Computed values

GaBiO₃ (R3c), (0001) biaxial strain, ε = -1.5% / PBEsol / harmonic mean of the directional hole effective masses 1.536 m0 / strain energy Es 6.389 meV/atom / ⟨σ∥⟩ (tension positive) -5.430 GPa
Ti₃Sr₄O₁₀ (I4/mmm), under uniaxial strain of +1.6% in the [100] direction, other dimensions fixed / PBEsol (remark: doubtful) / harmonic mean of the directional hole effective masses 1.481 m0
Ti₂ZrPb₃O₉ (Pm), (010) biaxial strain, ε = +1.6% / PBE+U (remark: doubtful) / harmonic mean of the directional hole effective masses 0.640 m0
MgCd2SeTe2 (Cm) / PBE / harmonic mean of the directional hole effective masses 0.206 m0
ordered In₀.₇₅Ga₀.₂₅Se (P3m1), uniaxial [112̄0] strain of -2% / PBE+D3(BJ) / harmonic mean of the directional hole effective masses 0.161 m0 / strain energy Es 2.417 meV/atom / uniaxial stress (+ tensile, − compressive) -1.290 GPa
InPS₂Te₂ (C2), (001) biaxial strain, ε = -1% / r2SCAN+D3(BJ) / harmonic mean of the directional hole effective masses 0.657 m0
ordered Ge₀.₅Sn₀.₅BrI (R3m), uniaxial [11̄00] strain of +2.4% / PBE (remark: doubtful) / harmonic mean of the directional hole effective masses 2.369 m0
Ta₂O₅ (Pmmn) / PBE / harmonic mean of the directional hole effective masses 2.119 m0
Zn2STe (P3m1), +3.38% shear strain between [1-100] and [11-20] / RPBE+D3 / harmonic mean of the directional hole effective masses 0.251 m0
cubic K₂TeBr₆ / PBEsol / harmonic mean of the directional hole effective masses 1.539 m0
Ge₃Hf₃N₈ (P6̄), (0001) biaxial strain, ε = -2% / PBEsol / harmonic mean of the directional hole effective masses 1.305 m0
CaMgO₂ (R3̄m) / GLLB-SC / harmonic mean of the directional hole effective masses 1.308 m0